First-principles data

At the r²SCAN-D4//ωB97X-D3(BJ) level, the homogeneous gas reaction in which MoF6 and AlH3 swap ligands to yield MoHF5 and AlH2F (remark: not checked against measurements) shows a reaction enthalpy at 298 K of -49.3 kJ/mol. According to PBE0-D3(BJ), the gas-phase reaction Se(OEt)2 + NH3 → Se(NH2)(OEt) + EtOH (remark: not checked against measurements) has a reaction enthalpy at 298 K of -7.4 kJ/mol and a reaction entropy at 298 K and 1 bar of 27 J/(mol K). At the r²SCAN-D4//ωB97X-D3(BJ) level, the gas-phase reaction Hf(MeCp)2(CH3)2 + cyclo[OSiH2OSiH2OSiH2] → Hf(OSiH2OSiH2OSiH2CH3)(MeCp)2(CH3) (second reactant: a molecular model of a siloxane ring of three Si; surface modeled: silica) (remark: not checked against measurements) shows a reaction enthalpy at 298 K of -113.5 kJ/mol. According to r²SCAN-D4//ωB97X-D3(BJ), the gas-phase abstraction reaction of NbCl5 with CH3 to give NbCl4 and CH3Cl (remark: the same calculation in ωB97M-V missed its lab check on transition metals' reaction enthalpies) has a reaction enthalpy at 298 K of -29.1 kJ/mol. According to r²SCAN-D4//PBE0-D3(BJ), the gas-phase reaction Al(OiPr)3 + HF → AlF(OiPr)2 + iPrOH (remark: not checked against measurements) has a reaction enthalpy at 298 K of -45.2 kJ/mol. According to r²SCAN+rVV10//PBE0-D3(BJ), the gas-phase reaction IrH(PF3)4 → IrH(PF3)3 + PF3 (remark: not checked against measurements) has a reaction enthalpy at 298 K of 177.1 kJ/mol. According to ωB97M(2)//PBE0-D3(BJ), the gas-phase reaction SiF3(NHMe) → SiHF3 + HN=CH2 (remark: not checked against measurements) has a reaction enthalpy at 298 K of 181.4 kJ/mol. According to r²SCAN-D4//PBE0-D3(BJ), the gas-phase reaction SiMe3(NEt2) → SiMe3(NHEt) + C2H4 (remark: not checked against measurements) has a reaction enthalpy at 298 K of 76.0 kJ/mol. At the r²SCAN-D4//PBE0-D3(BJ) level, the gas-phase reaction Hf(MeCp)2Me(OMe) + NH3 → Hf(MeCp)Me(NH2)(OMe) + MeCpH (remark: not checked against measurements) shows a reaction enthalpy at 298 K of 62.3 kJ/mol. According to PW6B95-D3(BJ)//ωB97X-D3(BJ), the homogeneous gas reaction in which MoO2F2 and Zn(C2H5)2 swap ligands to yield MoO2(C2H5)F and Zn(C2H5)F (remark: not checked against measurements) has a reaction enthalpy at 298 K of -5.0 kJ/mol. At the r²SCAN+rVV10//PBE0-D3(BJ) level, the gas-phase reaction Mo(C6H6)2 → Mo(C6H6) + C6H6 (remark: not checked against measurements) shows a reaction enthalpy at 298 K of 352.3 kJ/mol. According to ωB97M(2)//PBE0-D3(BJ), the gas-phase reaction Bi(OMe)3 + H2O → Bi(OH)(OMe)2 + MeOH (remark: not checked against measurements) has a reaction enthalpy at 298 K of 3.5 kJ/mol. At the ωB97M-V//PBE0-D3(BJ) level, the gas-phase reaction BBr3 → BBr2 + Br (remark: not checked against measurements) shows a reaction enthalpy at 298 K of 410.6 kJ/mol. According to PW6B95-D3(BJ)//ωB97X-D3(BJ), the gas-phase reaction HF + cyclo[OSiH2OSiH2OSiH2] → HOSiH2OSiH2OSiH2F (second reactant: a molecular model of a siloxane ring of three Si; surface modeled: silica) (remark: not checked against measurements) has a reaction enthalpy at 298 K of -54.3 kJ/mol. According to ωB97M-V//PBE0-D3(BJ), the gas-phase reaction Y(NEtMe)3 + H2O → Y(NEtMe)2(OH) + HNEtMe (remark: not checked against measurements) has a reaction enthalpy at 298 K of -77.1 kJ/mol, a Gibbs energy of reaction at 298 K and 1 bar of -93 kJ/mol, a Gibbs energy of reaction at 500 K and 1 bar of -105 kJ/mol and a Gibbs energy of reaction at 700 K and 1 bar of -117 kJ/mol. At the ωB97M(2)//PBE0-D3(BJ) level, the gas-phase reaction Si(nPr)Cl3 → SiHCl3 + propene (remark: not checked against measurements) shows a reaction enthalpy at 298 K of 139.5 kJ/mol.